## reaction Ru(EtCp)2* → Ru(cyclo[C(CH2CH3)CCHCHCH])(EtCp)* + H* on Ru(10-15) precovered with 1.2 (EtCp) per nm², periodic surface cell of 1.69 square nanometres
RPBE//rev-vdW-DF2 results
energy of the transition state relative to the gas-phase reactant: 1.20 eV
energy of the transition state less that on the clean surface, both relative to the gas: 0.89 eV

## RuCp2 adsorbed on Si(100)-(2×1), with one OH and one H on each dimer, and every OH on the same side of the row, molecular adsorption, coverage 0.85 nm⁻²
r2SCAN+rVV10 results
deformation energy of the surface: 0.20 eV
deformation energy of the adsorbate: 0.04 eV
interaction energy of the deformed adsorbate and surface: -1.08 eV
nonlocal dispersion term of the adsorption energy: -0.44 eV

## fcc-Al(111)/N/fcc-Al(111) with an interfacial N areal density of 8 nm⁻², stack given from the bottom upwards, close-packed rows parallel, two leads in alignment
r2SCAN results
remark: this method missed its lab check; an idealized interface; the parted faces rebuild
work of separation (at the weakest cut): 1.56 J/m²

## clean (110) surface of tungsten, methoxo(methyl)bis(methylcyclopentadienyl)hafnium adsorbed on a full inhibitor layer of butanethiol (bound by BuSH → C4H9* + S* + ½ H2; 2.7 per nm²), 1.48 nm² periodic slab model
transition-state theory on rev-vdW-DF2//r2SCAN+rVV10 results
remark: not checked against measurements; with estimated vibrations
Arrhenius activation energy of molecular desorption (250 °C): 0.70 eV
log10 of the rate constant of molecular desorption in s⁻¹ (150 °C): 10.4
log10 of the rate constant of molecular desorption in s⁻¹ (250 °C): 12.0
log10 of the rate constant of molecular desorption in s⁻¹ (350 °C): 13.1

## the aqueous oxidation of the Si-Si bond of SiH3-SiH3 (a cluster model of silicon) by peracetic acid with HF, 3 further explicit waters, etchant at 1 mol/L, its parts already together, one-step oxidation
r2SCAN-D4/SMD//B3LYP-D4 results
remark: this method missed its lab check; the change with temperature is unreliable
log10 of the Eyring rate per bond in s⁻¹ (80 °C, 1 mol/L of preassociated etchant): -0.2

## an isolated pair of neutral Mg and Ca atoms, lowest electronic state found, relative to the separate atoms
scalar-relativistic r2SCAN results
remark: not checked against measurements
interaction energy (2.6 Å apart): 0.884 eV
interaction energy (2.8 Å apart): 0.566 eV
interaction energy (3 Å apart): 0.207 eV
interaction energy (3.25 Å apart): -0.042 eV
interaction energy (3.5 Å apart): -0.152 eV

## GaN (wurtzite), Ca content 16.7% and Ti content 16.7% of cation sites, (0001) film, in-plane biaxial strain 0%, a single quasi-random Ga32Ca8Ti8N48 configuration
PBEsol results
remark: not checked against measurements
electromechanical coupling kt²: 4.3 %

## zinc blende GaN with Mg on 6.25% of the cation sites and compensating vacancies on 2.08% of the N sites, stress-free, one quasi-random Ga45Mg3N47 cell
r2SCAN+rVV10 results
effective coordination number of Ga: 3.9
mean bond length of Ga: 1.943 Å
effective coordination number of Mg: 3.3
mean bond length of Mg: 1.996 Å
effective coordination number of N: 4.0
mean bond length of N: 1.946 Å